Calculated properties

r2SCAN+rVV10 predicts that an I-42m copper zinc germanium sulfide (001)/Fm-3m cesium tellurium bromide (100) stack has a work of separation W_sep of 0.260 J/m^2, a smallest cross-interface atomic separation of 2.47 Å and an interface dipole (ID) of 0.918 eV. r2SCAN+rVV10 predicts that Ni(001) on CeO2(111) (fluorite structure) (remark: this method failed a lab check: a work of adhesion's change between two substrates) has a work of separation W_sep of 2.00 J/m^2, a work of adhesion (capped at twice the metal surface energy) of 2.00 J/m^2 and an equilibrium wetting angle θeq of 108 deg. r2SCAN+rVV10 gives an Ibam silicon diselenide (010)/Cmcm strontium pyrotantalate (010) stack a work of separation W_sep of 0.271 J/m^2, a smallest cross-interface atomic separation of 3.08 Å and an interface dipole (ID) of -0.445 eV. r2SCAN+rVV10 predicts that a Pm-3m nickel monoaluminide (110)/P4/nmm BaZrN2(001) stack (remark: this method failed a lab check: work of separation) has a work of separation W_sep of 1.38 J/m^2. r2SCAN+rVV10 with HSE06 band edges gives the Fm-3m gold(110)/P2_1/m Bi2In4S9(101) contact, lattice match 3 (remark: this method failed a lab check: a barrier's change between two metals on one substrate) an electron Schottky barrier of 0.651 eV and a hole Schottky barrier of 1.65 eV. r2SCAN+rVV10 gives Pm-3m ErMg(110) on F-43m ZrCoBi(110) (remark: this method failed a lab check: work of separation) a work of separation W_sep of 2.35 J/m^2. r2SCAN+rVV10 gives WSi2N4 on ZrS3 an interface binding energy of 19.4 meV/Å^2, a separation between the two sheets of 3.30 Å and an interfacial dipole shift of -0.0992 eV. r2SCAN+rVV10 gives P-1 Ca2V2O7(101) on P21/c TaON(100) a work of separation W_sep of 0.937 J/m^2, a smallest cross-interface atomic separation of 2.10 Å and an interface dipole (ID) of -1.61 eV.